Simulation summary

r²SCAN gives Mg2PbSnTe4 (Pmm2) a volume of 30 Å3/atom.

optPBE-vdW predicts that Nb3B4 (Immm, #71) (+1.5% shear, axes [010] and [001]) has a mean density of states in a window of roughly ±0.2 eV centred on E_F of 0.314 states/eV per atom, an E_strain of 1.642 meV atom⁻¹ and a stress in shear of 3.301 GPa.